- RbMoRuAs2 (space group I-4m2), (100) surface, 7.8 Å film: DFT (PBEsol) density of states within about 0.2 eV of the Fermi energy 1.031 states/eV per atom